First-principles data

| Compound | Symmetry | Case | Method | Remark | Result |
|---|---|---|---|---|---|
| BN | F-43m | O interstitial (O_i), -2 charge state, 1 × 10²⁰ defects per cm³, excluding phonon scattering by free carriers | HSE06 (partly with r²SCAN force constants) + T-matrix and Boltzmann transport | the same calculation in r2SCAN missed its lab check on dopants that give free carriers; the defect's scattering is probably a little low | phonon thermal conductivity at 300 K with mean free paths limited to 20 nm by boundary scattering 46.8 W/(m·K); phonon thermal conductivity at 300 K with mean free paths limited to 100 nm by boundary scattering 96.4 W/(m·K); phonon thermal conductivity at 300 K with mean free paths limited to 1000 nm by boundary scattering 172 W/(m·K) |
| diamond (C) | - | H interstitial (H_i), -1 charge state, 1 × 10²⁰ defects per cm³, excluding phonon scattering by free carriers | HSE06 (partly with r²SCAN force constants) + T-matrix and Boltzmann transport | the same calculation in r2SCAN missed its lab check on dopants that give free carriers; from a small supercell, whose images affect the defect strongly | lattice thermal conductivity at 300 K with defect scattering from force-constant changes only (defect mass neglected) 1200 W/(m·K) |
| alpha-Ga2O3 | - | P on the Ga site (PGa), defect charge +2, conc. 1E20 cm-3, w/o free-carrier scattering, directional avg. | HSE06 (partly with r²SCAN force constants) + T-matrix and Boltzmann transport | the same calculation in r2SCAN missed its lab check on dopants that give free carriers | lattice thermal conductivity at 300 K with defect scattering from the mass difference only 14.4 W/(m·K) |
| ZB GaAs | - | Bi on the Ga site (BiGa), charge-neutral | HSE06 (partly with r²SCAN force constants) + T-matrix and Boltzmann transport | the same calculation in r2SCAN missed its lab check; from a small supercell, whose images affect the defect strongly | κph (T = 300 K, n_def = 1 × 10¹⁷ cm⁻³) 45.9 W/(m·K); κph (T = 300 K, n_def = 1 × 10¹⁸ cm⁻³) 43.8 W/(m·K); phononic thermal conductivity at 300 K with 1 × 10¹⁹ defects per cubic centimetre 35.5 W/(m·K); lattice thermal conductivity at 300 K for a defect concentration of 1 × 10²⁰ cm⁻³ 19.7 W/(m·K); κph (T = 300 K, n_def = 1 × 10²¹ cm⁻³) 6.90 W/(m·K) |
| rutile SnO2 | P42/mnm | Mo on Sn's site, charge +2, no free-carrier scattering, 1e20 defects/cm³, averaged over directions | r²SCAN + T-matrix and Boltzmann transport | this method missed its lab check on dopants that give free carriers; the defect's scattering is probably a little low; the change in the bonds probably reaches beyond the atoms calculated | lattice thermal conductivity κL at 300 K including only the force-constant perturbation of the defect 33.7 W/(m·K) |
| wurtzite BeO | P63mc | Ge on Be's site, neutral, averaged over directions | HSE06 (partly with r²SCAN force constants) + T-matrix and Boltzmann transport | the same calculation in r2SCAN missed its lab check | κph (T = 300 K, n_def = 1 × 10¹⁷ cm⁻³) 381 W/(m·K); κph (T = 300 K, n_def = 1 × 10¹⁸ cm⁻³) 370 W/(m·K); phononic thermal conductivity at 300 K with 1 × 10¹⁹ defects per cubic centimetre 301 W/(m·K); lattice thermal conductivity at 300 K for a defect concentration of 1 × 10²⁰ cm⁻³ 126 W/(m·K); κph (T = 300 K, n_def = 1 × 10²¹ cm⁻³) 26.9 W/(m·K) |
| ZnInGaO4 | R3m | W on Ga's site, ordered model, charge +3, no free-carrier scattering, 1e20 defects/cm³ | PBEsol (partly with r²SCAN force constants) + T-matrix and Boltzmann transport | the same calculation in r2SCAN missed its lab check on dopants that give free carriers; the defect's scattering is probably a little low; the real, disordered material conducts heat much less well | in-plane (⊥ c) lattice thermal conductivity at 300 K 17.6 W/(m·K); lattice thermal conductivity along the c axis at 300 K 14.9 W/(m·K) |
| 3C-SiC | F-43m | Pd on the C site (PdC), +2 charge state, 1 × 10²⁰ defects per cm³, excluding phonon scattering by free carriers | PBEsol (partly with r²SCAN force constants) + T-matrix and Boltzmann transport | the same calculation in r2SCAN missed its lab check on dopants that give free carriers; the defect's scattering is probably a little low; may not be converged in the phonon mesh; from a small supercell, whose images affect the defect strongly | phonon thermal conductivity at 300 K with mean free paths limited to 20 nm by boundary scattering 29.0 W/(m·K); phonon thermal conductivity at 300 K with mean free paths limited to 100 nm by boundary scattering 65.0 W/(m·K); phonon thermal conductivity at 300 K with mean free paths limited to 1000 nm by boundary scattering 113 W/(m·K) |
| rutile GeO2 | - | N on the O site (NO), defect charge -1, conc. 1E20 cm-3, w/o free-carrier scattering, directional avg. | r²SCAN + T-matrix and Boltzmann transport | this method missed its lab check on dopants that give free carriers; the defect's scattering is probably a little low | phonon thermal conductivity at 300 K with mean free paths limited to 20 nm by boundary scattering 14.8 W/(m·K); phonon thermal conductivity at 300 K with mean free paths limited to 100 nm by boundary scattering 27.1 W/(m·K); phonon thermal conductivity at 300 K with mean free paths limited to 1000 nm by boundary scattering 41.8 W/(m·K) |
| beta-Si3N4 | P63/m | H on the N site (HN), 2c position of the N sublattice (on the triad axis), uncharged, H displaced from the site on relaxation, 1E20 defects/cm3 | PBEsol (partly with r²SCAN force constants) + T-matrix and Boltzmann transport | the same calculation in r2SCAN missed its lab check; this method makes the pure crystal's conductivity far too high; rough, as an atom is too loosely held to be harmonic | in-plane (⊥ c) lattice thermal conductivity at 300 K 46.5 W/(m·K); lattice thermal conductivity along the c axis at 300 K 95.4 W/(m·K) |
| wurtzite AlN | P63mc | Sc on Al's site, neutral, 1e20 defects/cm³, averaged over directions | PBEsol (partly with r²SCAN force constants) + T-matrix and Boltzmann transport | the same calculation in r2SCAN missed its lab check | lattice thermal conductivity at 300 K with defect scattering from the mass difference only 248 W/(m·K); lattice thermal conductivity κL at 300 K including only the force-constant perturbation of the defect 221 W/(m·K) |
| sapphire (Al2O3) | - | Sn on the Al site (SnAl), defect charge -1, conc. 1E20 cm-3, w/o free-carrier scattering, directional avg. | r²SCAN + T-matrix and Boltzmann transport | this method missed its lab check on dopants that give free carriers; the defect's scattering is probably a little low; may not be converged in the phonon mesh | lattice thermal conductivity κL at 300 K including only the force-constant perturbation of the defect 32.0 W/(m·K) |
| zinc-blende InAs | F-43m | Y on In's site, neutral, 1e20 defects/cm³ | r²SCAN + T-matrix and Boltzmann transport | this method missed its lab check; the host's gap nearly or wholly closes in this functional | phonon thermal conductivity at 300 K with mean free paths limited to 20 nm by boundary scattering 2.83 W/(m·K); phonon thermal conductivity at 300 K with mean free paths limited to 100 nm by boundary scattering 5.40 W/(m·K); phonon thermal conductivity at 300 K with mean free paths limited to 1000 nm by boundary scattering 9.25 W/(m·K) |
| zinc blende AlAs | - | Mg on the Al site (MgAl), -1 charge state, 1 × 10²⁰ defects per cm³, excluding phonon scattering by free carriers | HSE06 (partly with r²SCAN force constants) + T-matrix and Boltzmann transport | the same calculation in r2SCAN missed its lab check on dopants that give free carriers; the defect's scattering is probably a little low | lattice thermal conductivity κL at 300 K including only the force-constant perturbation of the defect 53.9 W/(m·K) |
| monoclinic HfO2 | P21/c | Sn on Hf's site, neutral, 1e20 defects/cm³, averaged over directions | PBEsol (partly with r²SCAN force constants) + T-matrix and Boltzmann transport | the same calculation in r2SCAN missed its lab check; the host's anharmonic force constants fit less well than usual | phonon thermal conductivity at 300 K with mean free paths limited to 20 nm by boundary scattering 5.19 W/(m·K); phonon thermal conductivity at 300 K with mean free paths limited to 100 nm by boundary scattering 8.11 W/(m·K); phonon thermal conductivity at 300 K with mean free paths limited to 1000 nm by boundary scattering 11.2 W/(m·K) |
| zinc blende ZnSe | - | Mg on the Zn site (MgZn), 1 × 10²⁰ neutral defects per cubic centimeter | PBEsol (partly with r²SCAN force constants) + T-matrix and Boltzmann transport | the same calculation in r2SCAN missed its lab check | lattice thermal conductivity at 300 K with defect scattering from the mass difference only 17.1 W/(m·K); lattice thermal conductivity κL at 300 K including only the force-constant perturbation of the defect 17.0 W/(m·K) |
| zinc blende Ge0.5Si0.5 | F-43m | H interstitial (H_i), ordered model, q = -1, n_def = 1×10²⁰ cm⁻³, without phonon-carrier scattering | r²SCAN + T-matrix and Boltzmann transport | this method missed its lab check on dopants that give free carriers; the real, disordered material conducts heat much less well | lattice thermal conductivity at 300 K with defect scattering from force-constant changes only (defect mass neglected) 81.6 W/(m·K) |
| zinc blende AlP | F-43m | In on the Al site (InAl), 1 × 10²⁰ neutral defects per cubic centimeter | HSE06 (partly with r²SCAN force constants) + T-matrix and Boltzmann transport | the same calculation in r2SCAN missed its lab check | phonon thermal conductivity at 300 K with mean free paths limited to 20 nm by boundary scattering 11.3 W/(m·K); phonon thermal conductivity at 300 K with mean free paths limited to 100 nm by boundary scattering 22.2 W/(m·K); phonon thermal conductivity at 300 K with mean free paths limited to 1000 nm by boundary scattering 34.0 W/(m·K) |
| diamond cubic Si | Fd-3m | Nb on Si's site, charge -1, 2 unpaired electrons, no free-carrier scattering | r²SCAN + T-matrix and Boltzmann transport | this method missed its lab check on dopants that give free carriers; leaves out scattering by the defect's spin or reorientation | κph (T = 300 K, n_def = 1 × 10¹⁷ cm⁻³) 164 W/(m·K); κph (T = 300 K, n_def = 1 × 10¹⁸ cm⁻³) 158 W/(m·K); phononic thermal conductivity at 300 K with 1 × 10¹⁹ defects per cubic centimetre 129 W/(m·K); lattice thermal conductivity at 300 K for a defect concentration of 1 × 10²⁰ cm⁻³ 69.1 W/(m·K) |
| wurtzite GaN | P63mc | As on N's site, charge +1, 1 unpaired electron, no free-carrier scattering, 1e20 defects/cm³ | PBEsol (partly with r²SCAN force constants) + T-matrix and Boltzmann transport | the same calculation in r2SCAN missed its lab check on dopants that give free carriers; the defect's scattering is probably a little low; leaves out scattering by the defect's spin or reorientation; rough, as its electronic state depends on the k-points; sensitive to a small gap between the defect's levels | in-plane (⊥ c) lattice thermal conductivity at 300 K 88.2 W/(m·K); lattice thermal conductivity along the c axis at 300 K 91.2 W/(m·K) |
| diamond-cubic Ge | Fd-3m | substitutional Te dopant (TeGe), defects of charge +2, ignoring scattering from mobile carriers | HSE06 (partly with r²SCAN force constants) + T-matrix and Boltzmann transport | the same calculation in r2SCAN missed its lab check on dopants that give free carriers; from a small supercell, whose images affect the defect strongly | κph (T = 300 K, n_def = 1 × 10¹⁷ cm⁻³) 66.5 W/(m·K); κph (T = 300 K, n_def = 1 × 10¹⁸ cm⁻³) 66.1 W/(m·K); phononic thermal conductivity at 300 K with 1 × 10¹⁹ defects per cubic centimetre 63.0 W/(m·K); lattice thermal conductivity at 300 K for a defect concentration of 1 × 10²⁰ cm⁻³ 48.1 W/(m·K); κph (T = 300 K, n_def = 1 × 10²¹ cm⁻³) 23.6 W/(m·K) |
| periclase (MgO) | - | Co on the Mg site (CoMg), defects of charge +1, ignoring scattering from mobile carriers | HSE06 (partly with r²SCAN force constants) + T-matrix and Boltzmann transport | the same calculation in r2SCAN missed its lab check on dopants that give free carriers; the defect's scattering is probably a little low | κph (T = 300 K, n_def = 1 × 10¹⁷ cm⁻³) 54.9 W/(m·K); κph (T = 300 K, n_def = 1 × 10¹⁸ cm⁻³) 54.8 W/(m·K); phononic thermal conductivity at 300 K with 1 × 10¹⁹ defects per cubic centimetre 53.9 W/(m·K); lattice thermal conductivity at 300 K for a defect concentration of 1 × 10²⁰ cm⁻³ 47.9 W/(m·K); κph (T = 300 K, n_def = 1 × 10²¹ cm⁻³) 29.6 W/(m·K) |
| wurtzite InN | P63mc | Sb on In's site, charge +2, no free-carrier scattering, 1e20 defects/cm³, averaged over directions | PBEsol (partly with r²SCAN force constants) + T-matrix and Boltzmann transport | the same calculation in r2SCAN missed its lab check on dopants that give free carriers; the defect's scattering is probably a little low; the host's gap nearly or wholly closes in this functional | phonon thermal conductivity at 300 K with mean free paths limited to 20 nm by boundary scattering 10.5 W/(m·K); phonon thermal conductivity at 300 K with mean free paths limited to 100 nm by boundary scattering 25.7 W/(m·K); phonon thermal conductivity at 300 K with mean free paths limited to 1000 nm by boundary scattering 51.0 W/(m·K) |
| zinc blende InP | F-43m | B on the P site (BP), defects of charge -2, ignoring scattering from mobile carriers | HSE06 (partly with r²SCAN force constants) + T-matrix and Boltzmann transport | the same calculation in r2SCAN missed its lab check on dopants that give free carriers; the defect's scattering is probably a little low | κph (T = 300 K, n_def = 1 × 10¹⁷ cm⁻³) 71.6 W/(m·K); κph (T = 300 K, n_def = 1 × 10¹⁸ cm⁻³) 71.0 W/(m·K); phononic thermal conductivity at 300 K with 1 × 10¹⁹ defects per cubic centimetre 65.6 W/(m·K); lattice thermal conductivity at 300 K for a defect concentration of 1 × 10²⁰ cm⁻³ 44.0 W/(m·K); κph (T = 300 K, n_def = 1 × 10²¹ cm⁻³) 22.2 W/(m·K) |
| cubic BAs | - | P interstitial (P_i), -1 charge state, 1 × 10²⁰ defects per cm³, excluding phonon scattering by free carriers | r²SCAN + T-matrix and Boltzmann transport | this method missed its lab check on dopants that give free carriers | lattice thermal conductivity at 300 K with defect scattering from force-constant changes only (defect mass neglected) 133 W/(m·K) |
| zinc-blende GaP | F-43m | interstitial H, charge +1, no free-carrier scattering, 1e20 defects/cm³ | HSE06 (partly with r²SCAN force constants) + T-matrix and Boltzmann transport | the same calculation in r2SCAN missed its lab check on dopants that give free carriers; the defect's scattering is probably a little low; rough, as an atom is too loosely held to be harmonic | phonon thermal conductivity at 300 K with mean free paths limited to 20 nm by boundary scattering 6.57 W/(m·K); phonon thermal conductivity at 300 K with mean free paths limited to 100 nm by boundary scattering 13.5 W/(m·K); phonon thermal conductivity at 300 K with mean free paths limited to 1000 nm by boundary scattering 22.3 W/(m·K) |
| bixbyite In2O3 | - | P on the O site (PO), charge state +5, P relaxed off-center, resembling an interstitial–vacancy pair, free-carrier scattering neglected | r²SCAN + T-matrix and Boltzmann transport | this method missed its lab check on dopants that give free carriers; the defect's scattering is probably a little low; may not be converged in the phonon mesh; rough, as it's largely extrapolated to long waves; rough, as an atom is too loosely held to be harmonic | κph (T = 300 K, n_def = 1 × 10²¹ cm⁻³) 2.05 W/(m·K) |